Computed values

[r2SCAN+rVV10] W(CO)6 adsorbed on amorphous HfO2 with 6.7 F per nm², coverage 0.84 per nm², intact (remark: one small patch, and a learned potential made the glass; the surface is metastable, as it has a lower form): min. d(O–Hf), adsorbate O to surface Hf = 2.38 Å, largest Δd(W-C) on adsorption = -0.051 Å, largest Δd(C-O) on adsorption = 0.019 Å